Calculated properties

At the PBE+U level, BaNiP2O7 [P-1] shows a largest atomic spin magnetic moment of 1.810 Bohr magnetons.